- clean TiN(100) surface, reaction [C3H3N2]* + Ru(tmm)(CO)3 → [C3H3N2]Ru(tmm)(CO)2* + CO (Ru(tmm)(CO)3 = tricarbonyl(trimethylenemethane)ruthenium) at a full inhibitor layer of imidazole (bound by imidazole → C3H3N2* + ½ H2; 3.9 per nm²), less one molecule per cell,, 1.78 nm² of surface per supercell: r²SCAN+rVV10 (remark: not checked against measurements) final-state energy with products adsorbed, relative to reactants at infinite separation -0.48 eV, E(separated products) − E(separated reactants) -0.66 eV
- clean Cu(111), tricarbonyl(1,3-cyclohexadiene)ruthenium adsorbed on a full inhibitor layer of butanethiol (bound by BuSH → C4H9S* + ½ H2; 6.1 per nm²), cell footprint 1.48 nm², gas pressure set to 10 Pa: transition-state theory on rev-vdW-DF2//r²SCAN+rVV10 (remark: not checked against measurements; with estimated vibrations) log10 of the equilibrium fractional coverage of the molecular (non-dissociated) precursor state at 250 °C, ignoring its reactions -11.7